Computed values

crystal & symmetry & case & method & calculated direct band gap [eV] \\
\hline
Y$_6$WO$_{12}$ & R-3, #148 & uniaxial [0001] strain of +2% & HSE12s & 4.897 \\